Calculated properties

Within r2SCAN+rVV10, the 180° domain wall on (10-10) in wurtzite GaN (the zigzag inversion boundary IDB*, at +3% biaxial strain across the polar axis) is found to have a mean bond distance around Ga atoms in the domain interior of 1.974 angstrom, an avg. Ga bond length, DW region of 1.971 angstrom and an average bond distance around Ga in the transition state of domain-wall migration of 1.987 angstrom.
Cl⁻ production by DEA to gas-phase HfCl(OH)2 with Hf(OH)2 as the neutral fragment was studied in ωB97M-V//ωB97X-D3(BJ) (remark: not checked against measurements), where its thermochemical threshold E_th(0 K) equals 1.45 eV.
Within ωB97M-V//ωB97X-D3(BJ), the dissociation of gaseous RuOCl⁺ into RuO and Cl⁺ (remark: not checked against measurements) is found to have a 0 K dissociation energy of 7.61 eV.
aqueous-phase scission of the gallium–nitrogen bond in Ga(OH)2(H2O)-NHGa(OH)2(H2O) (a molecular model for GaN) by the Cl⁻ ion (1 M etchant, 3 more waters treated explicitly, bond from the metal to the incoming group forms first) was studied in ωB97M-V/SMD//B3LYP-D4 (remark: this method missed its lab check; the change with temperature is unreliable; the metal has fewer neighbors than in many solids, so may react far more easily than its film; the metal may hold too few waters; ωB97M-V's barriers on metals are below measured ones; forms with a further bridge, which can be much lower, were left out), where its Gibbs free energy barrier at 80 °C (largest rise from the reactants or any preceding minimum) equals 53.8 kJ mol⁻¹ and its base-10 logarithm of the per-bond Eyring rate in s⁻¹ at 80 °C and an etchant concentration of 1 mol L⁻¹ equals 4.9.
gaseous CF3CH2OH (name: 2,2,2-trifluoroethanol) was studied in ωB97X-D3(BJ), where its ZPE correction equals 1.584 eV.
Within r2SCAN meta-GGA, Ti substituting for Al at the Σ3 (111)[1-10] symmetric tilt grain boundary in CsCl-type NiAl (substituting for Al 1.8 Å from the boundary plane, one solute atom per 0.57 nm²) (remark: not checked against measurements) is found to have an energy change on moving the solute from a substitutional site in bulk NiAl to the segregation site of -0.36 eV.
The reaction MoCl5 → MoCl4* + Cl* at a full inhibitor layer of pivalic acid (bound by tBuCOOH → C5H9O2* + ½ H2; 3.9 per nm²), less one molecule per cell, on bare TiN(100) surface (1.78 nm² surface unit cell) was studied in r2SCAN+rVV10 (remark: not checked against measurements; the adsorbed precursor is ionized, so this holds only at about one per cell), where its E_a from the adsorbed state equals 0.31 eV.
Within r2SCAN+rVV10, the band of the symmetric C-H stretch of CH2 bonded to C and S (one mode per cell) at the reacting site after the step EtSH → SEt* + H* (EtSH dissociates at a bond to H) on uncovered (0001) face of ruthenium (1.0 nm² supercell) (remark: not checked against measurements; the product may have lower forms) is found to have an out-of-plane IR intensity per cell of 0.6 km/mol.
the first intermediate in the aqueous cleavage of the Si-N bond of Si(NH2)2-NH in the ring Si(NH2)2NH(SiH2NH) (a cluster model of silicon nitride) by F⁻ (3 further explicit waters, etchant at 1 mol/L, associative path; at this point: adduct) was studied in B3LYP-D4/C-PCM, where its Si-N bond distance (bond to the leaving group) equals 1.917 angstrom, its d(Si–F) of the new bond equals 1.755 angstrom and its angle θ between the newly formed bond and the bond to the leaving group (LG) equals 172 deg.
Within DFT (PBEsol), the band of the bend of OH bonded to two Hf (the higher in wavenumber of 2 such; one mode per cell) at the reacting site after the step Hf-O-H* + HfCl4 → Hf-O-HfCl3* + HCl (earlier: HfCl4 binds at O-H and loses Cl as HCl, then H2O replaces the grafted group's Cl with OH, releasing HCl (three times)) on (101) surface of α-cristobalite SiO2 with 4.9 Q³ silanols/nm² (1.6 nm² supercell) (remark: such values missed their lab check in r2SCAN+rVV10; the product may have lower forms) is found to have a harmonic vibrational wavenumber ν̃ of 761 cm-1.
A hafnium-for-aluminum substitution (Hf_Al) in normal spinel MgAl2O4 was studied in r2SCAN meta-GGA, where its N_unpaired (q = +1) equals 0.0 and its N_unpaired (q = 0) equals 1.
the gas-phase dissociative electron attachment e⁻ + VCl3(NHMe) → VCl2(NHMe)⁻ + Cl was studied in r2SCAN-D4//ωB97X-D3(BJ) (remark: not checked against measurements), where its thermochemical threshold E_th(0 K) equals 2.16 eV.
B interstitial at the (112)[1-10] symmetric tilt GB in θ-CuAl2 (energetically preferred site, 0.83 nm² of boundary area per solute atom) was studied in r2SCAN meta-GGA, where its shortest B-Al distance from the solute equals 2.08 angstrom, its shortest B-Cu distance from the solute equals 2.24 angstrom, its Bader charge of the boron solute equals -2.65 e and its Voronoi cell volume of the B solute equals 10.4 Å^3.
Within ωB97M-V/SMD//B3LYP-D4 with no outer waters, the aqueous equilibrium [Pt(H2O)4]²⁺ + C2H3O2⁻ ⇌ [Pt(C2H3O2)(H2O)3]⁺ + H2O (ligand, in any protonation state: acetate) (remark: this method missed its lab check; the method's mean absolute error on like measurements is 8.1 log units) is found to have a decadic logarithm of the complexation constant at 25 °C of 15.4 and a standard free energy of reaction (ΔG°_r, 25 °C) of -87.8 kJ mol⁻¹.
Within HISS, an O vacancy near the interface of nitrided SiO2 on the polar faces of 4H-SiC (5.5 Å into the amorphous SiO2 from interface 1, the Si face, (0001), of 4H-SiC against nitrided SiO2, at a site bonded to 2 Si) (remark: one site in one model; one charge is only metastable; not converged with the cell's size; the same calculation in HSE06 missed its lab check) is found to have a thermodynamic transition level ε(+1/0) relative to the 4H-SiC valence band maximum of -0.22 eV.
An O atom (bonded to 1 In, 1 Ga and 2 Zn at 1.87 to 2.21 Å) in InGaZnO4 (amorphous, low density, 5.24 g/cm³) (defect-free quenched configuration #2) was studied in r2SCAN meta-GGA (remark: such values missed their lab check; a learned potential made the glass), where its NQCC C_Q for ¹⁷O equals 3.26 MHz and its η_Q equals 0.86.